Calculated properties

Si₃C (P-3m1, no. 164) / vdW-DF2 / lowest optical phonon frequency at Γ (imaginary shown as negative) 100.3 cm-1